DFT results

Crystal, Space group, Case, experiment, Theory, Computed energy gap [eV]
Na2La2Si3O10, "I4/mmm, tetragonal", -, -, mBJ, 3.92
Ga6TeSe2S3, -, "2D form, uniaxial strain of -1.6% parallel to the shortest primitive vector", -, HSE06@PBE, 2.66
ZnTaSb2, "R3m, rhombohedral", -, -, GGA-PBE, 0.00
ordered Rb0.25Cs0.75Br0.25I0.25Cl0.5, "P4/mmm, tetragonal", -, -, r²SCAN, 4.77
ordered Sn0.125Si0.875C, "R3m, rhombohedral", -, -, HSEsol, 1.12
ordered In0.375Al0.625P, "P3m1, trigonal", -, -, HSE06@PBE, 1.94
RbAu, Pm-3m, -3% biaxial strain in the (001) plane, -, PBE0, 0.00
alpha-ditantalum carbide, -, -, "band gap = 0 eV (a metal, no gap)", WC, 0.00